* Hf2Ti2AlN3 [P6_3/mmc, No. 194], zirconium at the hafnium position (Zr_Hf), 25% Zr substitution: PBE D(E) averaged from about 0.4 eV below to about 0.4 eV above EF 0.297 states/eV per atom
* TaWMo [P3m1, No. 156]: PBEsol D(E) averaged from about 0.4 eV below to about 0.4 eV above EF 0.511 states/eV per atom
* AlB2-type NbB2 [P6/mmm, No. 191], neutral interstitial nitrogen atom (N_i), calculated in a cell of 24 atoms: PBE D(E) averaged from about 0.4 eV below to about 0.4 eV above EF 0.307 states/eV per atom
* MoFe2B4 [Immm, No. 71], niobium at the molybdenum position (Nb_Mo), 1 in every 5 substituted: PBEsol D(E) averaged from about 0.4 eV below to about 0.4 eV above EF 0.549 states/eV per atom, spin polarization around the Fermi energy -49.36 %, total spin moment per cell 7.332 μ_B, maximum spin magnetic moment on a single atom 0.742 μ_B
* NaSb2 [Fd-3m], neutral Na-on-Sb antisite, 48-atom cell: PBEsol (remark: doubtful) D(E) averaged from about 0.4 eV below to about 0.4 eV above EF 0.238 states/eV per atom
* Al3In3S7 [Pm, No. 6]: optB88-vdW D(E) averaged from about 0.4 eV below to about 0.4 eV above EF 0.141 states/eV per atom
* Pd2Si [Pnma, No. 62], gold at the palladium position (Au_Pd) (4-fold site), 1 in every 16 substituted: r2SCAN D(E) averaged from about 0.4 eV below to about 0.4 eV above EF 0.170 states/eV per atom
* HgGeSb2 [R3m], Si substituting for Sb (next to 3 Ge and 1 Hg), 12.5% Si: LDA (remark: doubtful: the k-mesh, or the interpolation on it, may be too coarse) D(E) averaged from about 0.4 eV below to about 0.4 eV above EF 0.297 states/eV per atom
* ordered FeGe0.5Si0.5 [P-6m2, No. 187]: r2SCAN D(E) averaged from about 0.4 eV below to about 0.4 eV above EF 0.597 states/eV per atom, spin polarization around the Fermi energy -9.93 %, maximum spin magnetic moment on a single atom 1.924 μ_B
* LiPtGa2 [Fm-3m]: AM05 D(E) averaged from about 0.4 eV below to about 0.4 eV above EF 0.233 states/eV per atom
* ordered Hf0.6Zr0.4N [C2/m, No. 12], neutral nitrogen vacancy (V_N) (next to 3 Hf and 3 Zr), calculated in a cell of 30 atoms: revPBE D(E) averaged from about 0.4 eV below to about 0.4 eV above EF 0.326 states/eV per atom
* HfPtSe2Te2 [P3m1, No. 156], neutral platinum vacancy (V_Pt), calculated in a cell of 24 atoms: LDA D(E) averaged from about 0.4 eV below to about 0.4 eV above EF 0.471 states/eV per atom
* WVS4 [P-6m2, No. 187]: LDA (VWN) D(E) averaged from about 0.4 eV below to about 0.4 eV above EF 0.402 states/eV per atom, maximum spin magnetic moment on a single atom 0.000 μ_B
* Ti2NbAlC2 [P3m1, No. 156], neutral niobium-on-titanium antisite defect (Nb_Ti) (site 4 of 4), calculated in a cell of 48 atoms: PBE (remark: doubtful: the average over energy may be far from the value at the Fermi level itself, and can even change the other way) D(E) averaged from about 0.4 eV below to about 0.4 eV above EF 0.343 states/eV per atom
* CSi3 [R3m], neutral Si vacancy (next to 3 C), 28-atom cell: optB86b-vdW D(E) averaged from about 0.4 eV below to about 0.4 eV above EF 0.167 states/eV per atom
* ordered Ga0.25Al0.75As [P2/m, No. 10]: PBE D(E) averaged from about 0.4 eV below to about 0.4 eV above EF 0.323 states/eV per atom
* TaB [Fm-3m, No. 225]: r2SCAN D(E) averaged from about 0.4 eV below to about 0.4 eV above EF 0.176 states/eV per atom
* InGa2AsSb2 [P3m1, No. 156], tellurium at the antimony position (Te_Sb) (next to 1 Ga and 3 In), 1 in every 8 substituted: r2SCAN D(E) averaged from about 0.4 eV below to about 0.4 eV above EF 0.114 states/eV per atom
* Nb5Se4 [I4/m, No. 87], neutral interstitial niobium (Nb_i), calculated in a cell of 27 atoms: optB88-vdW D(E) averaged from about 0.4 eV below to about 0.4 eV above EF 0.571 states/eV per atom
* Pt3Al7 [Im-3m]: PBE (remark: doubtful: the k-mesh, or the interpolation on it, may be too coarse) D(E) averaged from about 0.4 eV below to about 0.4 eV above EF 0.255 states/eV per atom
* TaWTe4 [P-6m2, No. 187], neutral tantalum-on-tungsten antisite defect (Ta_W), calculated in a cell of 24 atoms: SCAN (remark: doubtful) D(E) averaged from about 0.4 eV below to about 0.4 eV above EF 0.568 states/eV per atom
* ordered SnS1.5Te0.5 [Ima2, No. 46]: rev-vdW-DF2 D(E) averaged from about 0.4 eV below to about 0.4 eV above EF 0.213 states/eV per atom
* NiCuAl [P3m1, No. 156], cadmium at the copper position (Cd_Cu), 25% Cd substitution: PBEsol D(E) averaged from about 0.4 eV below to about 0.4 eV above EF 0.580 states/eV per atom
* ordered In0.5Ga0.5P0.5Sb0.5 [R3m, No. 160]: PBEsol D(E) averaged from about 0.4 eV below to about 0.4 eV above EF 0.153 states/eV per atom
* MoSi4C5 [R3m, No. 160], neutral carbon-on-silicon antisite defect (C_Si) (site 4 of 4), calculated in a cell of 40 atoms: GFN1-xTB (tight binding) D(E) averaged from about 0.4 eV below to about 0.4 eV above EF 0.202 states/eV per atom
* LiPd7 [Fm-3m, No. 225], neutral lithium vacancy (V_Li), calculated in a cell of 32 atoms: r2SCAN (remark: doubtful) D(E) averaged from about 0.4 eV below to about 0.4 eV above EF 1.175 states/eV per atom
* Sn3SbAs2 [Immm, No. 71]: PBEsol+D3 D(E) averaged from about 0.4 eV below to about 0.4 eV above EF 0.452 states/eV per atom
* Ni4AgZn5 [P4/mmm], Fe substituting for Ni (site 2 of 2), 25% Fe: PBE D(E) averaged from about 0.4 eV below to about 0.4 eV above EF 0.454 states/eV per atom, spin polarization around the Fermi energy -21.86 %, total spin moment per cell 2.221 μ_B, maximum spin magnetic moment on a single atom 2.388 μ_B
* MnNiP [P-62m]: WC D(E) averaged from about 0.4 eV below to about 0.4 eV above EF 0.625 states/eV per atom, spin polarization around the Fermi energy -49.26 %, maximum spin magnetic moment on a single atom 2.373 μ_B
* Ti7CN6 [R-3m, No. 166], zirconium at the titanium position (Zr_Ti) (site 4 of 4), 4.76% Zr substitution: r2SCAN D(E) averaged from about 0.4 eV below to about 0.4 eV above EF 0.381 states/eV per atom
* CsMn2P2 [I4/mmm], neutral P vacancy, 25-atom cell: r2SCAN D(E) averaged from about 0.4 eV below to about 0.4 eV above EF 0.534 states/eV per atom, spin polarization around the Fermi energy -35.54 %, total spin moment per cell 22.75 μ_B, maximum spin magnetic moment on a single atom 2.714 μ_B
* ZnFe7 [R-3m, No. 166], closely spaced dopants: r2SCAN D(E) averaged from about 0.4 eV below to about 0.4 eV above EF 0.626 states/eV per atom, spin polarization around the Fermi energy -54.44 %, total spin moment per cell 36.6 μ_B, maximum spin magnetic moment on a single atom 2.748 μ_B, E(pair) − E(isolated defects) 0.048 eV